Computed values

crystal; symmetry; system; functional; remark; top zone-centre optical mode [cm^-1]
orthorhombic Al3In2As5; Imm2; -; DFT (r2SCAN); without LO-TO splitting; 356
MgCdZn2O4; Cmmm; +2.25% shear strain between [010] and [001]; N12; without LO-TO splitting; 549
hexagonal Ti2Se; P6_3/mmc; -; MACE-MPA-0 (machine-learned potential); without LO-TO splitting; 263
rhombohedral MgRh5; R32; -1.2% biaxial strain in the (0001) plane; DFT (r2SCAN); without LO-TO splitting; 331
trigonal InGa5As6; P3m1; -; MACE-MPA-0+D3(BJ) (machine-learned potential); without LO-TO splitting; 263
rhombohedral In3Ga2Bi5; R3m; on the lattice of In3Ga2Sb5; DFT-PBEsol; without LO-TO splitting; 195
tetragonal AgCuAl2Se4; I-4; -; PET-MAD-S 1.6+D3(BJ) (machine-learned potential); without LO-TO splitting; 369
WTiSiGe3; Cm; -; DFT-PBEsol; without LO-TO splitting; 316
trigonal Rb2SrO2; P-3m1; -; DFT (r2SCAN); without LO-TO splitting; 378
hexagonal Al2C; P6_3/mmc; -; HISS; without LO-TO splitting; 727
tetragonal Zr3AgZn2; P4/mmm; +1.6% biaxial strain in the (001) plane, other dimensions held; PET-MAD-S 1.6 (machine-learned potential); without LO-TO splitting; 174
KCuO; I4/mmm; +3% biaxial strain in the (001) plane; DFT-PBEsol; without LO-TO splitting; 583
tetragonal Au5SiP; P4/mmm; -; DFT-PBEsol; without LO-TO splitting; 219
hexagonal Ti4ZnInO2; P-6m2; -1.2% biaxial strain in the (10-10) plane; DFT-PBEsol; without LO-TO splitting; 516
orthorhombic TiSe2; Pbcn; -0.8% biaxial strain in the (001) plane; GFN1-xTB (tight binding); "doubtful: it relaxed to a cell whose proportions differ from the given one's by over 8%; without LO-TO splitting"; 261
Sc4SiSe3; I4/mmm; -1% uniaxial strain along [100]; DFT-PBEsol; without LO-TO splitting; 359
tetragonal Hf2GeAs3; P-4m2; -; DFT-PBEsol; without LO-TO splitting; 214
rhombohedral SrCaBr2; R-3m; -; hybrid DFT (HSE06); without LO-TO splitting; 149
monoclinic Hf2ZrIr6Pt3; C2/m; -0.75% biaxial strain in the (001) plane; DFT-PBEsol; without LO-TO splitting; 223
cubic Mn2FeSi; F-43m; -; HSE03; "not the ground state; doubtful; without LO-TO splitting"; 270
Sc3Sn; P63/mmc; -; hybrid DFT (HSE06); without LO-TO splitting; 260
trigonal TlLaHgBr6; P312; at 1 GPa; DFT (r2SCAN); without LO-TO splitting; 164
orthorhombic ReCrB2; Amm2; -; HISS; without LO-TO splitting; 825
cubic Ba6HfO8; Fm-3m; at 2 GPa; DFT (r2SCAN); without LO-TO splitting; 563